{"formula": "monoclinic barium zirconium sulfide (BaZrS3)", "sg": "C2/m, No. 12", "xc": "r2SCAN meta-GGA", "E_form [eV atom⁻¹]": -2.1}